DFT results

r²SCAN gives F trapped at a vacancy of O in RuO2 (P42/mnm) (F next to 3 Ru and 1 O) (remark: run without spin, though r2SCAN would give the crystal moments) a ħω_min of the three F normal modes (frozen host) of 26 meV, a second-lowest of the three local vibrational mode energies of F (host atoms fixed) of 51 meV and a highest vibrational mode energy ħω of F (host atoms fixed) of 62 meV.
r²SCAN gives fluorine hopping between interstitial positions in hexagonal rhenium (P6_3/mmc) (highest saddle point on the [001] migration path, F adjacent to 3 Re) a lower F vibrational frequency ħω normal to the jump path in a rigid host lattice of 83 meV and a higher F vibrational frequency ħω normal to the jump path in a rigid host lattice of 83 meV.